{"compound": "Al(N(CH3)2)3 adsorbed on Al/Sc-terminated Al3Sc(111) precovered with 2.0 acac per nm²", "system": "2.03 nm² cell, acac: acetylacetonate", "method": "r2SCAN+rVV10//rev-vdW-DF2", "remark": "the same calculation in rev-vdW-DF2 missed its lab check on clean surfaces; the layer rearranges into a higher form than its reference, and a lower one may exist", "adsorption energy (negative if bound) [eV]": -1.61, "change in adsorption energy from the clean surface (positive if weaker) [eV]": 0.52}
{"compound": "amorphous InGaZnO4 with 6.9 OH per nm²", "system": "band of the bend of OH bonded to Ga and In (the 2nd highest in wavenumber of 4 such; one mode per cell) at the reacting site before the step O-SiH2(NEt2)* + H2O → O-SiH2(OH)* + HNEt2 (earlier: SiH2(NEt2)2 binds at O-H and loses NEt2 as HNEt2), 1.2 nm² cell", "method": "DFT-PBEsol", "remark": "not checked against measurements; one small patch, and a learned potential made the glass; rough, from few k-points", "infrared intensity (per cell, summed over both in-plane directions) [km/mol]": 81}
{"compound": "MoF6 on clean GaAs(110)", "system": "associative (non-dissociative) adsorption at 0.74 nm⁻²", "method": "r2SCAN+rVV10", "deformation energy of the surface [eV]": 0.44, "deformation energy of the adsorbate [eV]": 1.48, "interaction energy of the deformed adsorbate and surface [eV]": -2.81, "nonlocal dispersion term of the adsorption energy [eV]": -0.36}
{"compound": "monoclinic HfO2", "space_group": "#14", "system": "(Ca_Hf + Si_Hf) complex, charge -1, spin 1/2, about C1 symmetry, nucleus: Ca with 7 O at 2.19 to 2.78 Å, part of the defect, 2.78 Å from the atom with the most spin", "method": "PBEsol on HSE06 geometries", "remark": "this charge is never the stable one; the isotropic part lacks core polarization", "isotropic ⁴³Ca hyperfine coupling a [MHz]": -1.79, "axial ⁴³Ca hyperfine coupling b (A∥ = a + 2b) [MHz]": -0.47}